{"formula": "La5ScIn2N2", "sg": "I4/mmm", "xc": "r²SCAN+SOC", "D(E) averaged from about 0.4 eV below to about 0.4 eV above EF [states/eV per atom]": 0.504}